{"formula": "Sr6ZnBi2", "sg": "P31m, trigonal", "case": "neutral V_Sr center (4-fold site), calculated in a cell of 27 atoms", "xc": "MVS", "remark": "doubtful: the average over energy may be far from the value at the Fermi level itself, and can even change the other way", "average DOS within approximately ±0.4 eV of the Fermi level [states/eV per atom]": 0.273}
{"formula": "LaAg5Zn7", "sg": "C2, monoclinic", "case": "neutral V_Ag center (site 1 of 3), calculated in a cell of 26 atoms", "xc": "HISS", "average DOS within approximately ±0.4 eV of the Fermi level [states/eV per atom]": 0.294}
{"formula": "Fe4Co3Pd", "sg": "I4/mmm, tetragonal", "case": "Ru_Co center (next to 4 Co and 8 Fe), 1 of 12 replaced", "xc": "DFT-HSE06", "average DOS within approximately ±0.4 eV of the Fermi level [states/eV per atom]": 0.258, "spin polarization near E_F [%]": -13.14, "cell spin magnetic moment [Bohr magnetons]": 73.74, "largest single-site spin moment (m_max) [Bohr magnetons]": 3.380}
{"formula": "Sc4CuTe", "sg": "P21/m", "case": "I substituting for Te, 1 in 4", "xc": "DFT-PBEsol", "average DOS within approximately ±0.4 eV of the Fermi level [states/eV per atom]": 1.109}
{"formula": "LaIrSiP", "sg": "P4/nmm, tetragonal", "case": "neutral Si_Ir center, calculated in a cell of 32 atoms", "xc": "DFT-HSE06", "average DOS within approximately ±0.4 eV of the Fermi level [states/eV per atom]": 0.269}
{"formula": "Mg2AuIn", "sg": "P4/mmm, tetragonal", "case": "neutral B_i center, calculated in a cell of 32 atoms", "xc": "optB88-vdW", "average DOS within approximately ±0.4 eV of the Fermi level [states/eV per atom]": 0.335}
{"formula": "YPt3P", "sg": "Pm, monoclinic", "case": "S_P center, 1 of 6 replaced", "xc": "DFT-HSE06", "average DOS within approximately ±0.4 eV of the Fermi level [states/eV per atom]": 0.376}
{"formula": "Nb2AlC MAX phase", "sg": "P63/mmc, hexagonal", "case": "Fe_Al center, 12.5% Fe doping", "xc": "DFT-HSE06", "average DOS within approximately ±0.4 eV of the Fermi level [states/eV per atom]": 0.308, "spin polarization near E_F [%]": 2.15, "largest single-site spin moment (m_max) [Bohr magnetons]": 3.424}
{"formula": "D019 WCo3", "sg": "P63/mmc, hexagonal", "xc": "DFT-r2SCAN", "average DOS within approximately ±0.4 eV of the Fermi level [states/eV per atom]": 0.615, "spin polarization near E_F [%]": -0.85, "largest single-site spin moment (m_max) [Bohr magnetons]": 0.588}
{"formula": "Cd2SnGeAs4", "sg": "I-42m, tetragonal", "case": "neutral Cu_i center, calculated in a cell of 32 atoms", "xc": "DFT-PBEsol", "average DOS within approximately ±0.4 eV of the Fermi level [states/eV per atom]": 0.155}
{"formula": "Ta4GaTe4Se4", "sg": "F-43m, cubic", "case": "Pb_Ga center, 1 of 4 replaced", "xc": "DFT-HSE06", "average DOS within approximately ±0.4 eV of the Fermi level [states/eV per atom]": 0.524}
{"formula": "Ta3CSe3", "sg": "R-3", "xc": "r2SCAN+D3(BJ)", "average DOS within approximately ±0.4 eV of the Fermi level [states/eV per atom]": 0.392}